{"formula": "Bi2TeS2", "sg": "R3m", "xc": "HSE06", "calculated VBM–CBM gap [eV]": 1.21}
{"formula": "Mg4MnO5", "sg": "P-6m2", "xc": "r²SCAN+U", "calculated VBM–CBM gap [eV]": 3.43}
{"formula": "KCuBrCl2", "sg": "I4/mcm", "xc": "r²SCAN+rVV10", "calculated VBM–CBM gap [eV]": 0.00}
{"formula": "PbSnSeS", "sg": "P21/m", "xc": "HSE06", "calculated VBM–CBM gap [eV]": 0.99}
{"formula": "Lu2BeZrO6", "sg": "Cmc21", "xc": "HSE06", "calculated VBM–CBM gap [eV]": 5.75}
{"formula": "NaCuS", "sg": "Pnma", "xc": "DD-r²SCANH with spin-orbit coupling", "calculated VBM–CBM gap [eV]": 3.16}
{"formula": "Bi2InO2F5", "sg": "Cm", "xc": "HSE06", "calculated VBM–CBM gap [eV]": 3.86}
{"formula": "Mg2HgF6", "sg": "C2/m", "xc": "HSE06", "calculated VBM–CBM gap [eV]": 4.65}